First-principles data

trigonal AlIn2PAs2 [P-3m1, #164], (10-10)-oriented surface, 6.7 Å film; r2SCAN+SOC; density of states within about 0.2 eV of the Fermi energy 0.173 states/eV per atom
tetragonal IrSc2Mg [P4/mmm, #123], (110)-oriented surface, 4.4 Å film; PBEsol; density of states within about 0.2 eV of the Fermi energy 0.980 states/eV per atom
tetragonal CuPd4 [I4/mmm, #139], (110)-oriented surface, 5.8 Å film; PBEsol (remark: doubtful); density of states within about 0.2 eV of the Fermi energy 1.798 states/eV per atom
tetragonal IrHf2 [I4/mmm, #139], (001)-oriented surface, 15.6 Å film; PBEsol; density of states within about 0.2 eV of the Fermi energy 0.815 states/eV per atom
tetragonal Rh2V3 [I4/mmm, #139], (101)-oriented surface, 8.6 Å film; WC; density of states within about 0.2 eV of the Fermi energy 1.218 states/eV per atom
NbPd, (100) film, about 9 Å thick (on the ordered crystal's own axes), with V for the outermost Nb; v2-sregTM; density of states within about 0.2 eV of the Fermi energy 0.945 states/eV per atom; spin polarization ratio near the Fermi energy 25.60 %; largest single-site spin moment (m_max) 1.011 μ_B
cubic AgPd3 [Pm-3m, #221]; r2SCAN+SOC; density of states within about 0.2 eV of the Fermi energy 0.999 states/eV per atom
hexagonal Al6Ga2Fe [P-62m, #189]; PBEsol; density of states within about 0.2 eV of the Fermi energy 0.295 states/eV per atom; spin polarization ratio near the Fermi energy 8.39 %; G_VRH 47.65 GPa; modulus of elasticity (Hill average) 121.7 GPa; elastic stiffness coefficient c11 177.2 GPa; elastic stiffness coefficient c12 62.13 GPa